{"compound": "triclinic InGaTeS5", "space_group": "P1", "method": "r2SCAN0", "remark": "doubtful: it includes the strain energy of another functional's geometry", "ΔE_mix vs. P1 In2TeS5 and P1 Ga2TeS5 [meV/atom]": -0.979}